Simulation summary

## tetragonal AuPt5Fe4 in No. 123
r²SCAN+SOC results
orbital moments (spins along a, Au): -0.002 μB

## tetragonal Mn2BaP2 in No. 139
r²SCAN+SOC results
orbital moments (spins along c, Mn): 0.007 μB
orbital moments (spins along a, Mn): 0.007 μB

## monoclinic FeSrF5 in No. 8
r²SCAN+SOC results
orbital moments (spins along [−0.57 0.19 1], Fe): 0.011 μB
orbital moments (spins along [0.56 −0.22 1], Fe): 0.011 μB

## orthorhombic PtNiMnNb in No. 47
r²SCAN+SOC results
orbital moments (spins along b, Nb): -0.005 μB
orbital moments (spins along b, Mn): 0.019 μB
orbital moments (spins along b, Pt): 0.010 μB
orbital moments (spins along c, Mn): 0.022 μB

## tetragonal MnLiRbTe2 in No. 119
r²SCAN+SOC results
orbital moments (spins along c, Mn): 0.036 μB
orbital moments (spins along [1 −1 0], Mn): 0.030 μB

## hexagonal GaPtNi6 in No. 187
r²SCAN+SOC results
orbital moments (spins along c, Ga): -0.003 μB
orbital moments (spins along a, Ga): -0.002 μB

## WFe5Al2 in I4/mmm
r²SCAN+SOC results
orbital moments (spins along [0 1 0.17], Al): -0.003 μB
orbital moments (spins along a, Al): -0.001 μB

## hexagonal GdHS in No. 187
r²SCAN+SOC results
orbital moments (spins along c, Gd): 0.012 μB
orbital moments (spins along a, Gd): 0.011 μB

## tetragonal Zn2Mn in No. 139
r²SCAN+SOC results
orbital moments (spins along c, Mn): 0.006 μB
orbital moments (spins along a, Mn): 0.009 μB

## CrNiPt2 in Pmmm
r²SCAN+SOC results
orbital moments (spins along c, Ni): 0.057 μB
orbital moments (spins along b, Ni): 0.047 μB

## hexagonal Al3MnZr3Ge2 in No. 189
r²SCAN+SOC results
orbital moments (spins along [210], Mn): 0.020 μB
orbital moments (spins along c, Zr): -0.012 μB
orbital moments (spins along c, Mn): 0.028 μB

## LiCrGeO4 in Imma
r²SCAN+SOC results
orbital moments (spins along a, Cr): -0.023 μB
orbital moments (spins along c, Cr): -0.021 μB

## orthorhombic Rh2RuCo in No. 47
r²SCAN+SOC results
orbital moments (spins along a, Rh): -0.002 μB
orbital moments (spins along b, Rh): 0.010 μB

## tetragonal Ru4FeV5 in No. 123
r²SCAN+SOC results
orbital moments (spins along c, Fe): 0.037 μB
orbital moments (spins along a, Fe): 0.038 μB

## tetragonal Ni9Fe2Cr in No. 123
r²SCAN+SOC results
orbital moments (spins along c, Cr): -0.005 μB
orbital moments (spins along c, Fe): 0.051 μB
orbital moments (spins along a, Cr): -0.006 μB
orbital moments (spins along a, Fe): 0.050 μB

## monoclinic Pt5Co in No. 12
r²SCAN+SOC results
orbital moments (spins along [0.08 0 1], Co): 0.069 μB
orbital moments (spins along [1 0 0.40], Co): 0.047 μB